Computed values

optB88-vdW run on ScNiRh2B2 (Cccm) (remark: doubtful: the cell and its end members may not have kept one structure) finished: energy relative to the composition-weighted average of ScRh3B2 and ScNi3B2 in their P6/mmm forms = 3.599 meV/atom
DFT-r2SCAN run on Sc2Ni5RhB4 (scandium nickel rhodium boride) (Cmmm, no. 65) (remark: doubtful: the cell and its end members may not have kept one structure) finished: energy relative to the composition-weighted average of ScRh3B2 and ScNi3B2 in their P6/mmm forms = -3.135 meV/atom